Calculated properties

compound; space group; theory; result; expt.
Cu2ZnSnS4; I-42m; r2SCAN+rVV10; "mass density 4.66 g/cm3; decomposition energy (negative if stable) 7 meV atom⁻¹; E_coh per atom 3.77 eV atom⁻¹"; density = 4.567 g/cm³ (kesterite, powder, X-ray density, X-ray diffraction)
FeCo6Ga3; R3m; DFT (r2SCAN); "mass density 8.92 g/cm3; decomposition energy (negative if stable) 2 meV atom⁻¹; E_coh per atom 4.33 eV atom⁻¹; total density of states (TDOS) at EF 0.24 per eV per atom"; -
ZrAs4O12; Pbcn, No. 60; DFT (r2SCAN); "mass density 3.43 g/cm3; decomposition energy (negative if stable) 79 meV atom⁻¹; E_coh per atom 4.64 eV atom⁻¹"; -
Pt17GeO36; P-3m1, No. 164; optB86b-vdW; "mass density 10.39 g/cm3; decomposition energy (negative if stable) 49 meV atom⁻¹"; -
cubic perovskite SrTaO3; Pm-3m; DFT (r2SCAN); "mass density 8.02 g/cm3; decomposition energy (negative if stable) 73 meV atom⁻¹; E_coh per atom 6.75 eV atom⁻¹; total density of states (TDOS) at EF 0.22 per eV per atom"; -
Ta2GeC; P63/mmc; DFT (r2SCAN); "mass density 13.11 g/cm3; decomposition energy (negative if stable) 1 meV atom⁻¹; E_coh per atom 7.39 eV atom⁻¹; total density of states (TDOS) at EF 0.29 per eV per atom"; -
HgSnB2O6; R-3, No. 148; r2SCAN+rVV10; "mass density 6.64 g/cm3; decomposition energy (negative if stable) 1 meV atom⁻¹; E_coh per atom 5.38 eV atom⁻¹"; -
α-manganese(II) sulfate; -; r2SCAN+U; "mass density 3.44 g/cm3; decomposition energy (negative if stable) -130 meV atom⁻¹"; density = 3.46 g/cm³ (α, X-ray density, from lattice constants)
Hf2N; P-3m1; DFT (r2SCAN); "mass density 13.25 g/cm3; decomposition energy (negative if stable) -2 meV atom⁻¹; E_coh per atom 7.20 eV atom⁻¹; total density of states (TDOS) at EF 0.71 per eV per atom"; -
K3Si(NO3)F6; P63/mmc; r2SCAN+rVV10; "mass density 2.88 g/cm3; decomposition energy (negative if stable) -6 meV atom⁻¹; E_coh per atom 4.48 eV atom⁻¹"; -
PtSmSi; I41md, No. 109; DFT (r2SCAN); "mass density 9.94 g/cm3; decomposition energy (negative if stable) -57 meV atom⁻¹; total density of states (TDOS) at EF 0.62 per eV per atom"; -
La11Y12SbO48; Cm, No. 8; DFT (r2SCAN); "mass density 5.70 g/cm3; decomposition energy (negative if stable) 82 meV atom⁻¹; E_coh per atom 6.28 eV atom⁻¹"; -
NaCuSe; P4/nmm; r2SCAN+rVV10; "mass density 5.02 g/cm3; decomposition energy (negative if stable) 35 meV atom⁻¹; E_coh per atom 3.37 eV atom⁻¹"; -
PbCa3Se4; Pmmm, No. 47; r2SCAN+rVV10; "mass density 4.99 g/cm3; decomposition energy (negative if stable) 16 meV atom⁻¹; E_coh per atom 4.47 eV atom⁻¹"; -
Sr4Ni3O9; P321; DFT (r2SCAN); "mass density 5.57 g/cm3; decomposition energy (negative if stable) 2 meV atom⁻¹; E_coh per atom 5.05 eV atom⁻¹"; -
Ga2Mg2BaN4; P4/m, No. 83; DFT (r2SCAN); "mass density 5.27 g/cm3; decomposition energy (negative if stable) -22 meV atom⁻¹; E_coh per atom 4.16 eV atom⁻¹"; -